DFT results

Within r2SCAN+rVV10, FE BaTiO3 (tetragonal, P4mm, (001) orientation) between the Ni-terminated faces of two NiAl(001) electrodes shorted together (17 cation planes thick, ending in TiO2, CsCl-type NiAl strained to fit the film, abrupt single-domain model, at the interface that the polarization points toward) (remark: not checked against measurements) is found to have a d(outermost film cations–first electrode plane) of 1.86 Å, a buckling of the interfacial electrode plane of 0.00 Å, a Q_Bader/A of the electrode's nearer half of 1.05 e/nm², an average net charge on the film's outermost oxygen atoms from Bader analysis of -1.22 e and a height of the film's outermost O atom relative to its last cation plane of -0.04 Å. Within r2SCAN-D4//ωB97X-D3(BJ), gaseous Hf(OH) (name: hydroxohafnium) (remark: not checked against measurements; more diffuse functions might bind the anion more; the ion is at best metastable) is found to have an EA (adiabatic) of 0.19 eV. The point defect Sc_Mo in 2H-MoS2 was studied in r2SCAN+rVV10 with HSE06 band edges (remark: a charge may not be stable; this method missed its lab check), where its minimum stable charge state equals -3 e. Within RPBE//rev-vdW-DF2, the decomposition of chemisorbed or physisorbed N(CH3)2 to surface-bound CH3NCH2 and H on Co/Si-terminated CoSi(100) (remark: not checked against measurements) is found to have a reaction energy with each species adsorbed separately of 0.37 eV.